ωB97X-D3(BJ) run on gaseous P(OEt)2⁻, singlet, anion of: diethoxophosphorus finished: zero-point energy = 3.837 eV